Computed values

1. MoWSi4 in Cmmm, (100) surface, 4.5 Å film: PBEsol surface energy per unit area 2.46 J m⁻²
2. GeBi2Te4, bismuth-site cadmium (CdBi) (site 2 of 2) in a sheet, 1 out of 8: PBE calculated largest energy gap near the Fermi level 0.780 eV, calculated E_LUMO − E_HOMO 0.000 eV
3. tetragonal BaTe3 (100) surface in P-42_1m, thickness t = 15.8 Å: PBE (remark: doubtful: it includes the strain energy of another functional's geometry) surface energy per unit area 0.15 J m⁻²
4. orthorhombic CsHgSbSe3 in Cmc2_1: LAK (remark: doubtful: it includes the strain energy of another functional's geometry) formation energy per atom -0.44 eV atom⁻¹